Within WC, Ta5Hf3N8 (Amm2, No. 38) is found to have a density of states within about 0.4 eV of the Fermi level of 0.324 states/eV per atom.